[transition-state theory on PBEsol with r2SCAN+rVV10's prefactor] isolated Cu adatom on Al(111) with 25% Pb in the top layer (remark: not checked against measurements; the adatom is metastable, as it's lower once it enters or rearranges the surface; the added element's arrangement is assumed; the prefactor is assumed, and may be tenfold off): rate per path of exchange with a surface atom (25 °C) = 3400 s⁻¹, rate per path of exchange with a surface atom (100 °C) = 230000 s⁻¹, rate per path of exchange with a surface atom (250 °C) = 2.7e+07 s⁻¹, rate per path of exchange with a surface atom (400 °C) = 3.9e+08 s⁻¹
[PBEsol on r2SCAN geometries] tetragonal iridium oxide (space group P42/mnm), Rh dissolved, rich limits from the elemental reference phases or the onset of spontaneous vacancy formation, neglecting secondary compound phases (remark: not checked against measurements): equilibrium activation energy of diffusion as an interstitial, from its most stable site (Ir-rich) = 5.55 eV, equilibrium activation energy of diffusion as an interstitial, from its most stable site (O-rich) = 8.21 eV
[r2SCAN molecular dynamics] Mo(110), with half a layer of O in threefold hollows (2×1), then modified (added Cl: 7.2 per nm²), recoil ejection of Cl from the surface, single recoil event of 3.317 eV, outermost Cl knocked outward at 0° to the surface normal, 3 Cl-Mo bonds to the substrate, 1.12 nm² supercell at 0 K (remark: the fragment may still share charge with the slab where its flight was stopped): greatest force pulling the Cl back = 1.53 eV/Å, rise of the Cl at the greatest force = 0.66 Å, angle of its flight from the normal (as the Cl comes clear) = 17 degrees, kinetic energy of its lateral motion (as the Cl comes clear) = 0.06 eV, kinetic energy of the slab (as the Cl comes clear) = 0.17 eV, largest displacement in the slab (as the Cl comes clear) = 0.29 Å
[HISS] H at an interstitial site near the interface between (001)-oriented bixbyite In2O3 and an amorphous Al2O3 overlayer, host a-Al2O3, depth from interface 2: 4.9 Å, bonded neighbors: 1 O at q = +1, 2 Al at q = -1 (remark: one site in one model; one charge is only metastable; its depth differs with its charge; the same calculation in HSE06 missed its lab check): transition level above valence band of bixbyite In2O3 (+1/-1) = 4.60 eV